{"formula": "ZrO2(100)", "sg": "Pca21", "case": "d_slab = 7.9 Å", "xc": "GGA-PBEsol", "E_vac − E_CBM [eV]": 3.75, "experimental value": "ZrO2 (phase not stated): electron affinity = 2.5 eV"}
{"formula": "CsTlP2S6(100)", "sg": "Imm2", "case": "d_slab = 7.1 Å", "xc": "GGA-PBE", "E_vac − E_CBM [eV]": 3.74}
{"formula": "α-quartz GeO2(0001)", "case": "d_slab = 7.6 Å", "xc": "GGA-PBEsol", "E_vac − E_CBM [eV]": 5.45}
{"formula": "1T-SnSSe", "case": "atomically thin sheet, 2 ML", "xc": "PBEsol+D3", "remark": "doubtful", "E_vac − E_CBM [eV]": 5.48}
{"formula": "wurtzite AlN(10-10)", "case": "d_slab = 10.8 Å", "xc": "GGA-PBE", "E_vac − E_CBM [eV]": 2.98, "experimental value": "AlN (wurtzite, P63mc): electron affinity = 1.9 eV (298 K)"}
{"formula": "Cd2HgSeTe2(11-20)", "sg": "P3m1", "case": "d_slab = 6.8 Å", "xc": "SCAN", "E_vac − E_CBM [eV]": 4.22}
{"formula": "Mo2SSe3", "sg": "P2/m", "case": "atomically thin sheet, thickness 1 layer", "xc": "PBE+D3(BJ)", "remark": "doubtful", "E_vac − E_CBM [eV]": 3.70}
{"formula": "SnPb2Ge3Se6", "case": "atomically thin sheet", "xc": "GGA-PBEsol", "remark": "doubtful", "E_vac − E_CBM [eV]": 3.85}
{"formula": "GaAlN2(11-20)", "sg": "R3m", "case": "d_slab = 4.7 Å", "xc": "GGA-PBEsol", "E_vac − E_CBM [eV]": 4.02}
{"formula": "Ga2PBi(11-20)", "sg": "R3m", "case": "d_slab = 6.3 Å", "xc": "AM05", "E_vac − E_CBM [eV]": 4.37}
{"formula": "GaAlAs2(11-20)", "sg": "P3m1", "case": "d_slab = 10.0 Å", "xc": "PBE+D3", "E_vac − E_CBM [eV]": 3.82}
{"formula": "InAlO3(11-20)", "sg": "R3c", "case": "d_slab = 5.2 Å", "xc": "PBE+D3", "E_vac − E_CBM [eV]": 4.71}
{"formula": "O'3-NaNiO2(100)", "case": "d_slab = 5.0 Å", "xc": "GGA-PBEsol", "E_vac − E_CBM [eV]": 6.23}
{"formula": "wurtzite GaSb(11-20)", "case": "d_slab = 10.8 Å", "xc": "HSE06@PBE", "E_vac − E_CBM [eV]": 3.65, "experimental value": "GaSb (F-43m): electron affinity = 4.06 eV (approximate value)"}
{"formula": "Cu2ClBr(010)", "sg": "Pmc21", "case": "d_slab = 19.9 Å", "xc": "GGA-PBE", "E_vac − E_CBM [eV]": 4.13}
{"formula": "rocksalt RbBr(001)", "case": "d_slab = 13.6 Å", "xc": "DFT-LDA", "E_vac − E_CBM [eV]": 1.30}